{"compound": "bare (111)B face of InAs reconstructed with 2×2 periodicity", "system": "reaction AsH3(g) → AsH2* + H* (dissociative adsorption) at two atoms of one trimer (bare As and bare As), 1.92 nm² supercell", "method": "HSE06-D3(BJ)//r²SCAN+rVV10", "remark": "not checked against measurements", "adsorption energy before reaction (negative if bound) [eV]": -0.44}
{"compound": "Ge(100)-(2×1):H with one H per dimer atom", "system": "etch step (*Ge)2(*GeH)Ge• + C2F6(g) → (*Ge)2(*GeH)GeF + CF3(CF2)(g) (the dangling bond taking F from C2F6), cell area 1.28 nm²", "method": "HSE06-D3(BJ)//r²SCAN+rVV10", "remark": "not checked against measurements", "adsorption energy before reaction (negative if bound) [eV]": -0.21, "reaction energy (from the separated reactants to the separated products) [eV]": 0.56, "reaction energy (from the separated reactants to the adsorbed products, before desorption) [eV]": 0.33, "desorption energy of the gaseous product [eV]": 0.23}
{"compound": "hydroxylated α-Al2O3(0001), with 15.3 bridging OH per nm²", "system": "reaction O-H* + Mg(EtCp)2 → O-Mg(EtCp)* + EtCpH (first ligand exchange), cell area 1.37 nm²", "method": "r²SCAN+rVV10", "remark": "not checked against measurements; a ligand has slipped in that state", "adsorption energy before reaction (negative if bound) [eV]": -1.73}
{"compound": "Si0.5Ge0.5(100)(2×1) with two H per dimer (one on each atom)", "system": "etch step (*Ge)2(*SiH)Ge• + HCl(g) → (*Ge)2(*SiH)GeCl + H(g) (the dangling bond taking Cl from HCl), cell area 1.22 nm²", "method": "HSE06-D3(BJ)//r²SCAN+rVV10 with a ωB97M-V cluster correction", "remark": "not checked against measurements; one random arrangement of the alloy", "adsorption energy before reaction (negative if bound) [eV]": -0.19, "reaction energy (from the separated reactants to the separated products) [eV]": 0.79, "reaction energy (from the separated reactants to the adsorbed products, before desorption) [eV]": 0.85, "desorption energy of the gaseous product [eV]": -0.06}
{"compound": "α-cristobalite SiO2(101) terminated by 4.9 non-geminal single silanol groups per nm²", "system": "reaction O-Mn(EtCp)* + H2S → O-Mn(SH)* + EtCpH (co-reactant's ligand exchange; following O-H* + Mn(EtCp)2 → O-Mn(EtCp)* + EtCpH; the grafted Mn is bonded to one O and one OH of the surface), 1.63 nm² supercell", "method": "HSE06-D3(BJ)//r²SCAN+rVV10", "remark": "not checked against measurements", "adsorption energy before reaction (negative if bound) [eV]": -0.56, "reaction energy (from the separated reactants to the separated products) [eV]": 0.17, "reaction energy (from the separated reactants to the separated products, at the best site found) [eV]": -0.03, "reaction energy (from the separated reactants to the adsorbed products, before desorption) [eV]": -0.65, "desorption energy of the gaseous product [eV]": 0.82}
{"compound": "(100) facet of LiF", "system": "ligand transfer F* + SiCl4 → Cl* + SiFCl3, which hands Cl to a top Li atom (originally bonded to 5 F), 1.18 nm² supercell", "method": "ωB97M-V//r²SCAN+rVV10", "remark": "not checked against measurements", "adsorption energy before reaction (negative if bound) [eV]": -0.40, "reaction energy (from the separated reactants to the separated products) [eV]": -0.27, "reaction energy (from the separated reactants to the adsorbed products, before desorption) [eV]": -0.64, "desorption energy of the gaseous product [eV]": 0.37}
{"compound": "Si(100)-(2×1):H, one H per surface dimer atom", "system": "reaction Si-H* + CoCp2 → Si-C5H5* + CoH(C5H5) (ligand's swap with surface hydrogen), 1.18 nm² supercell", "method": "HSE06-D3(BJ)//r²SCAN+rVV10 with a ωB97M-V cluster correction", "remark": "not checked against measurements", "adsorption energy before reaction (negative if bound) [eV]": -0.57, "reaction energy (from the separated reactants to the adsorbed products, before desorption) [eV]": 0.65}
{"compound": "a-Si3N4 with 4.3 NH2/nm² and 4.3 NH/nm²", "system": "etch step (*N)3SiF + HCl(g) → (*N)2SiClF + *NH (HCl breaking the Si-N back bond), attack on the 1.74 Å bond of the Si with pre-reaction bonds to F (1.61 Å) and N (1.74, 1.74, 1.75 Å), in a cell of 1.16 nm²", "method": "HSE06-D3(BJ)//r²SCAN+rVV10 with a ωB97M-V cluster correction", "remark": "not checked against measurements; a proton is already shared or passed in the adsorbed state; one patch of a glass that a learned potential made; one site of one small amorphous model; the surface is metastable, as it has a lower form", "adsorption energy before reaction (negative if bound) [eV]": -0.99}
{"compound": "fluorinated bixbyite In2O3(111), F areal density 10.1 × 10¹⁴ cm⁻²", "system": "etch step HF(g) → F (on 1 In) + H (on 1 O) (HF splitting its H-F bond, starting over In and O), 1.78 nm² supercell", "method": "rev-vdW-DF2//r²SCAN+rVV10", "remark": "not checked against measurements; the surface has many forms, and lower ones may exist", "adsorption energy before reaction (negative if bound) [eV]": -0.94, "reaction energy (from the separated reactants to the product) [eV]": -0.39}
{"compound": "hydroxylated anatase TiO2(001), with 4.7 terminal OH per nm²", "system": "reaction OH* + AcOH → OAc* + H2O (surface group's replacement), 1.28 nm² cell", "method": "ωB97M-V//r²SCAN+rVV10", "remark": "not checked against measurements", "adsorption energy before reaction (negative if bound) [eV]": -0.86, "reaction energy (from the separated reactants to the separated products) [eV]": -0.10, "reaction energy (from the separated reactants to the separated products, at the best site found) [eV]": -0.14, "reaction energy (from the separated reactants to the adsorbed products, before desorption) [eV]": -0.68, "desorption energy of the gaseous product [eV]": 0.58}
{"compound": "bare RuO2(110)", "system": "reaction N2H4 → NHNH2* + H* (dissociative adsorption), 1.18 nm² cell", "method": "RPBE//r²SCAN+rVV10", "remark": "not checked against measurements; its electronic state is in doubt; r2SCAN+rVV10's magnetism here may be an artefact", "adsorption energy before reaction (negative if bound) [eV]": -1.34, "reaction energy (from the separated reactants to the product) [eV]": -1.18}
{"compound": "a-InGaZnO4 (6.9 OH/nm²)", "system": "reaction O-H* + SiH2I2 → O-SiH2I* + HI (first ligand exchange), cell area 1.16 nm²", "method": "r²SCAN+rVV10", "remark": "not checked against measurements; one patch of a glass that a learned potential made", "adsorption energy before reaction (negative if bound) [eV]": -1.12, "reaction energy (from the separated reactants to the separated products) [eV]": -0.72, "reaction energy (from the separated reactants to the adsorbed products, before desorption) [eV]": -1.25, "desorption energy of the gaseous product [eV]": 0.53}
{"compound": "(10-14) facet of MgCl2", "system": "ligand transfer Cl* + BBr3 → Br* + BClBr2, which hands Br to a top Mg atom (originally bonded to 5 Cl), 1.56 nm² supercell", "method": "RPBE//r²SCAN+rVV10", "remark": "not checked against measurements", "adsorption energy before reaction (negative if bound) [eV]": 0.31, "reaction energy (from the separated reactants to the separated products) [eV]": -0.04, "reaction energy (from the separated reactants to the adsorbed products, before desorption) [eV]": 0.13, "desorption energy of the gaseous product [eV]": -0.18}
{"compound": "(0001) facet of LaF3", "system": "ligand transfer F* + AlCl3 → Cl* + AlFCl2, which hands Cl to a top La atom (originally bonded to 9 F), 1.33 nm² supercell", "method": "HSE06-D3(BJ)//r²SCAN+rVV10", "remark": "not checked against measurements", "adsorption energy before reaction (negative if bound) [eV]": -2.42, "reaction energy (from the separated reactants to the separated products) [eV]": -0.45, "reaction energy (from the separated reactants to the adsorbed products, before desorption) [eV]": -3.06, "desorption energy of the gaseous product [eV]": 2.60}
{"compound": "m-HfO2(-111) (clean)", "system": "reaction Ti(OiPr)4 → Ti(OiPr)3* + OiPr* (dissociative adsorption), 1.31 nm² supercell", "method": "HSE06-D3(BJ)//r²SCAN+rVV10", "remark": "not checked against measurements", "adsorption energy before reaction (negative if bound) [eV]": -4.17, "reaction energy (from the separated reactants to the product) [eV]": -4.14, "reaction energy (from the separated reactants to the product, at the best site found) [eV]": -4.20}